Calculated properties

Calculations on Y$_{2}$ZnAl (P4/mmm, #123) with hybrid DFT (HSE06) yield a calculated band gap of 0.0 eV.
With hybrid DFT (HSE06), we obtain for the ZrNbSb (100) surface (Pnma, #62) (14.7 Å film) a calculated band gap of 0.0 eV.
With vdW-DF2, we obtain for the BaIrPdIn$_{2}$ (100) surface (P4/nmm, #129) (9.3 Å film) a calculated band gap of 0.0 eV.
Calculations on PdAu$_{3}$ (P6$_{3}$/mmc, #194) with optB86b-vdW yield a calculated band gap of 0.0 eV.
With DFT (r2SCAN), we obtain for the BaIr$_{2}$BAs (100) surface (I4mm, #107) (11.9 Å film) a calculated band gap of 0.0 eV.
With SCAN+rVV10, we obtain for B-Ta2O5 (C2/c) a calculated band gap of 3.5 eV. In the lab, Ta2O5 (phase not stated) shows a band gap of 4.0 eV (n-type).
With hybrid DFT (HSE06), we obtain for the ZrAuAl$_{2}$ (100) surface (Cmcm, #63) (10.2 Å film) a calculated band gap of 0.0 eV.
Calculations on the Ag$_{4}$Zn (110) surface (C2/m, #12) (10.2 Å film) with BLYP yield a calculated band gap of 0.0 eV.
With r2SCAN+SOC, we obtain for BaPd$_{2}$Sb$_{2}$ (P4/nmm, #129) a calculated band gap of 0.0 eV.
Calculations on Sc$_{3}$UCo$_{6}$Ge$_{2}$ (P3m1, #156) with DFT (r2SCAN) yield a calculated band gap of 0.0 eV.
Calculations on the TaRhSi (100) surface (Pnma, #62) (9.5 Å film) with hybrid DFT (HSE06) yield a calculated band gap of 0.0 eV.
With DFT (PBEsol), we obtain for the WMo (111) surface (Fd-3m, #227) (3.6 Å film) a calculated band gap of 0.0 eV.
With DFT (LDA), we obtain for the (001) surface of IrCo4 (I4/mmm) (8.5 Å film) a calculated band gap of 0.0 eV.
Calculations on an ultrathin sheet of Ni$_{5}$GeS$_{2}$ (I4/mmm, #139) (1 layer) with hybrid DFT (HSE06) yield a calculated band gap of 0.0 eV.
With PBEsol+SOC, we obtain for ZrV2B2 (I4/mmm) a calculated band gap of 0.0 eV.
Calculations on In3AlSb4 (C2/m) with DFT (PBEsol) yield a calculated band gap of 0.0 eV.